{"compound": "Hf1 Ir3", "space_group": "#221", "system": "point defect Sc_Hf, 1 out of 8", "method": "PET-OMat-S (machine-learned potential)", "ΔE_sub [eV]": 0.79}
{"compound": "ordered GeAs0.5P0.5", "system": "two-dimensional (2D) nanosheet", "method": "DFT-PBE", "valence band maximum below the vacuum level [eV]": 5.46}
{"compound": "Pb1 Sn1", "space_group": "#166", "method": "MACE-MPA-0 (machine-learned potential)", "formation enthalpy [eV/atom]": 0.03}
{"compound": "Fe1 Mn1", "space_group": "#123", "system": "(101) surface plane, 4.0-Å-thick slab", "method": "PET-OMat-S (machine-learned potential)", "surface energy γ [J/m2]": 2.46}
{"compound": "SnSiS2Se2", "space_group": "Pm", "system": "sheet, 1 layer", "method": "DFT-HSE06", "remark": "doubtful", "valence band maximum below the vacuum level [eV]": 6.20}
{"compound": "Al3GaSb4", "space_group": "P-43m", "method": "PBE+D3", "formation enthalpy [eV/atom]": -0.18}
{"compound": "Ag1 F2 H1", "space_group": "#166", "system": "point defect V_Ag (q = 0), supercell size: 52 atoms", "method": "PBE+D3(BJ)", "net spin magnetization integrated over the cell [μ_B]": 0.995, "maximum spin magnetic moment on a single atom [μ_B]": 0.079}
{"compound": "NiAg2Cu2Al5", "space_group": "Cm", "system": "(010) surface, 6.1 Å film", "method": "DFT-r2SCAN", "remark": "doubtful: it includes the strain energy of another functional's geometry", "surface energy γ [J/m2]": 1.37}
{"compound": "CdO", "space_group": "Fm-3m", "system": "(001) surface, 7.0 Å film", "observed": "CdO (Fm-3m): mean surface energy = 0.5 J/m² (rough surface enthalpy from heat of dissolution of powder, heat of solution calorimetry)", "method": "DFT-PBEsol", "surface energy γ [J/m2]": 0.68}
{"compound": "Pt3 S1 Se3 Te2", "system": "two-dimensional (2D) nanosheet", "method": "PET-OMat-S (machine-learned potential)", "formation enthalpy [eV/atom]": -0.37}
{"compound": "Al1 Cr1 Mo1", "space_group": "#107", "system": "point defect C_i (q = 0), vs. pure elements, 27 atoms/cell", "method": "PET-OMat-S (machine-learned potential)", "formation energy E_f [eV]": 0.25}
{"compound": "Cd1 Pb3 Te4", "space_group": "#12", "method": "PET-OMat-S (machine-learned potential)", "formation enthalpy [eV/atom]": -0.38}
{"compound": "Hf3Ge2", "space_group": "P4/mbm", "system": "neutral N interstitial, 30-atom cell", "method": "DFT-r2SCAN", "density of states within about 0.4 eV of the Fermi energy [states/eV per atom]": 0.449}
{"compound": "Fe", "system": "(001)-oriented slab, approx. thickness 13 Å, Mo instead of the outermost Fe", "method": "DFT-PBEsol", "net spin moment [μ_B/atom]": 1.63}
{"compound": "Cd1 Mg1 O6 Zn4", "space_group": "#156", "system": "point defect V_O (q = 0) (site 3 of 6), vs. pure elements, 36 atoms/cell", "method": "DFT-r2SCAN", "formation energy E_f [eV]": 4.27}
{"compound": "F2 La1 N2 Ta1", "space_group": "#36", "system": "(110) surface plane, 3.7-Å-thick slab", "method": "DFT-PBE", "electron affinity χ [eV]": 2.89}